platinum telluride (PtTe) [#166] | rVV10 | mean density of states in a window of roughly ±0.4 eV centred on EF: 0.500 states/eV per atom
RuO2 (ruthenium(IV) oxide) [#136], N replacing O (N_O), x_N = 25% | r2SCAN meta-GGA | mean density of states in a window of roughly ±0.4 eV centred on EF: 0.778 states/eV per atom
intermetallic TiAgAl3 [#160], neutral Al self-interstitial (Al_i), supercell of 35 atoms | MS-B86bl | mean density of states in a window of roughly ±0.4 eV centred on EF: 0.446 states/eV per atom
intermetallic Pt3Cu2Al2 [#160], Ag replacing Pt (Ag_Pt) (next to 3 Al, 3 Cu and 6 Pt), x_Ag = 16.7% | r2SCAN meta-GGA | mean density of states in a window of roughly ±0.4 eV centred on EF: 0.408 states/eV per atom
HfVS2Se2, Sb replacing Se (Sb_Se) (next to 2 Hf and 1 V) in a sheet, 1 in every 12 substituted | HSE03 (remark: doubtful: the cell isn't fully relaxed) | mean density of states in a window of roughly ±0.4 eV centred on EF: 0.033 states/eV per atom | spin polarisation of the electronic states near the Fermi level: 80.90 % | total spin moment ms of the cell: 9 μ_B | max. atomic spin moment ms: 1.825 μ_B
titanium vanadium silicide (Ti7V3Si6) [#189], Mo replacing vanadium (Mo_V), 1 in every 6 substituted | r2SCAN meta-GGA | mean density of states in a window of roughly ±0.4 eV centred on EF: 0.651 states/eV per atom | spin polarisation of the electronic states near the Fermi level: 4.42 % | max. atomic spin moment ms: 1.300 μ_B
intermetallic Hf2TiRu [#123] | DFT (PBEsol) | mean density of states in a window of roughly ±0.4 eV centred on EF: 1.151 states/eV per atom
intermetallic MgWPt2 [#123], neutral Pt vacancy (V_Pt), supercell of 32 atoms | DFT (PBEsol) | mean density of states in a window of roughly ±0.4 eV centred on EF: 0.488 states/eV per atom
Sc5Si2As [#69] | DFT (PBEsol) (remark: doubtful: it relaxed to a cell whose proportions differ from the given one's by over 8%) | mean density of states in a window of roughly ±0.4 eV centred on EF: 1.193 states/eV per atom
Ta3MoS6Se2 [#44] | OFR2 | mean density of states in a window of roughly ±0.4 eV centred on EF: 0.529 states/eV per atom
hafnium platinum antimonide (Hf2Pt9Sb) [#123] | vdW-DF3-opt1 | mean density of states in a window of roughly ±0.4 eV centred on EF: 0.405 states/eV per atom
intermetallic SrPdIn [#157] | DFT (PBEsol) | mean density of states in a window of roughly ±0.4 eV centred on EF: 0.557 states/eV per atom
Ca2Ru3CoB4 [P-4m2] | OFR2 | mean density of states in a window of roughly ±0.4 eV centred on EF: 0.445 states/eV per atom
Hf4CN [#109] | MVS | mean density of states in a window of roughly ±0.4 eV centred on EF: 0.384 states/eV per atom
TaNb4Se2S2 [#12], Br replacing S (Br_S), 1 in every 6 substituted | r²SCAN+SOC | mean density of states in a window of roughly ±0.4 eV centred on EF: 0.504 states/eV per atom
Sc4S3 [Cmmm], neutral Sc vacancy (4-fold site), 28-atom cell | r2SCAN meta-GGA | mean density of states in a window of roughly ±0.4 eV centred on EF: 0.525 states/eV per atom